Computed values

* aqueous cleavage of the Si-Si bond of SiH3-SiH3 (a cluster model of silicon) by F⁻ with NH4⁺, 3 additional explicit water molecules, 1 M preassociated etchant, associative pathway: ωB97M-V/SMD//B3LYP-D4 (remark: this method missed its lab check; rough, as its top isn't a saddle) electronic part (gas phase) of the Gibbs activation barrier at 25 °C 139.2 kJ mol⁻¹, continuum solvation correction ΔΔG_solv to the free-energy barrier at 25 °C -92.7 kJ mol⁻¹, zero-point vibrational energy (ZPVE) contribution to the Gibbs energy of activation at 25 °C 0.9 kJ mol⁻¹, thermal enthalpy term ΔH‡_therm of the Gibbs energy of activation at 25 °C 3.5 kJ mol⁻¹, -TΔS term in the Gibbs free energy barrier at 25 °C 38.8 kJ mol⁻¹
* OH⁻-induced splitting of Ti(OH)2F-OTi(OH)3 (TiO2 model cluster) at its Ti–O bond under aqueous conditions, with 3 extra water molecules treated explicitly, 1 mol L⁻¹ etchant, via hydrolysis: ωB97M-V/SMD//B3LYP-D4 (remark: this method missed its lab check; the metal has fewer neighbors than in many solids, so may react far more easily than its film; the metal may hold too few waters; ωB97M-V's barriers on metals are below measured ones; forms with a further bridge, which can be much lower, were left out) electronic part (gas phase) of the Gibbs activation barrier at 25 °C 45.9 kJ mol⁻¹, continuum solvation correction ΔΔG_solv to the free-energy barrier at 25 °C -2.0 kJ mol⁻¹, zero-point vibrational energy (ZPVE) contribution to the Gibbs energy of activation at 25 °C -5.2 kJ mol⁻¹, thermal enthalpy term ΔH‡_therm of the Gibbs energy of activation at 25 °C -1.7 kJ mol⁻¹, -TΔS term in the Gibbs free energy barrier at 25 °C 4.0 kJ mol⁻¹